With r2SCAN meta-GGA, we obtain for Sr5Cu2O8 (I4/mmm, tetragonal) an in-plane (ab) electron effective mass of 0.56 m_e and an electron effective mass m_e* along the c direction of 3.8 m_e.
With r2SCAN meta-GGA, we obtain for Hf2VGa2 (P4/mbm, tetragonal) a formation enthalpy of -0.51 eV atom⁻¹.
With r2SCAN meta-GGA, we obtain for SrMg6Ag6 (Immm) an unscreened intraband plasma energy of 5.49 eV, a lowest unscreened intraband plasma energy over electric-field directions of 5.22 eV, a position of the lowest plasmon resonance of 9.27 eV, a −ε′/ε″ (633 nm) of 3.1, a solar absorptance at zero transmittance of 15 % and a luminous transmittance T_lum for a 10 nm thin film of 44 %.
With r2SCAN+rVV10, we obtain for Tl3HoSb2Se6 (C2/m, monoclinic) (remark: 4f levels left out) an energy above the ground-state hull of 5 meV per atom, a calculated density of 7.32 g/cc and a ΔH_f (incl. SOC) of -0.758 eV atom⁻¹.
With r2SCAN meta-GGA, we obtain for Pd8In2P (P4/mmm, tetragonal) a 3p orbital population per P atom (occupied states) of 3.5 and a normalized first moment of the occupied P 3p projected density of states about E_F of -5.24 eV.
With r2SCAN meta-GGA, we obtain for Cu3Al (Pmmm, orthorhombic) an elastic modulus c11 of 197 GPa, an elastic modulus c12 of 152 GPa, an elastic modulus c13 of 97.3 GPa, an elastic modulus c22 of 152 GPa, an elastic modulus c23 of 141 GPa and an elastic modulus c33 of 218 GPa.
With r2SCAN+SOC, we obtain for C3H6P2O3 (Pmn21) a spin-splitting energy ΔE (VB) of 0.00 meV and a CB spin splitting of 1 meV.
With r2SCAN meta-GGA, we obtain for MnZn3Ga (C2/c, monoclinic) a closest Zn–Zn contact distance of 2.60 Å and a minimum manganese–gallium bond distance d_min of 2.61 Å.
With r2SCAN+rVV10, we obtain for Pt3Te8 (R-3) an intraband plasma frequency of 3.91 eV, a root mean square (RMS) electron velocity on the Fermi surface of 5.42 ×10⁵ m/s, an electrical resistivity times electron MFP of 18.7 ×10⁻¹⁶ Ω m², a plasma frequency along the direction where it is lowest of 3.55 eV, a max. plasma freq. of 4.54 eV and a ρλ product along the best axis of 14.0 ×10⁻¹⁶ Ω m².
With r2SCAN meta-GGA, we obtain for LaCoPN (P4/nmm) a (ρλ)_max (worst transport axis) of 25.0 ×10⁻¹⁶ Ω m² and a current spin polarisation P of 24 %.
Calculations on PtAu3Ga2 (Cmc21, orthorhombic) with r2SCAN meta-GGA yield a color coordinate L* of 84, a CIELAB a* of -1, a CIE b* of 2 and a colour coordinate C* (CIELAB) of 3.
With r2SCAN meta-GGA, we obtain for BiAl(PO4)2 (C2/m, monoclinic) a mean net atomic charge of Bi from Bader analysis of 2.16 e, a mean net atomic charge of Al from Bader analysis of 2.62 e, a mean net atomic charge of P from Bader analysis of 3.89 e and a mean net atomic charge of O from Bader analysis of -1.57 e.